Calculated properties

According to HSE06 ΔSCF on r²SCAN+rVV10 geometries, a surface Zn atom (bonded to 3 O, and to O of the adsorbate; 1.5 Å below the adsorbate-free surface's top heavy atom) beside reacted H2O2 (split into HO2 (on Zn) and H (on O)) on bare non-crystalline InGaZnO₄ (coverage 0.86 per nm²) (remark: its lab check passed, but had no case like this; one small patch, and a learned potential made the glass; its calibration, in a metal, may not carry over; other products may be lower) has a core-level Zn 2p3/2 binding energy (from the vacuum level of the adsorbate-free surface, calibrated to one measured line) of 1027.40 eV.